Simulation summary

When Al on Si's site next to Sn on Si's site in α-quartz SiO2 (space group P3221) (charge 0, C1 symmetry, local vibrational mode: the only one, mostly of atoms other than the defect's Al, in a phonon gap) is calculated with HSE06 at r2SCAN's lattice (remark: its lab check passed, but had no case like this), the harmonic wavenumber is 1062 cm-1.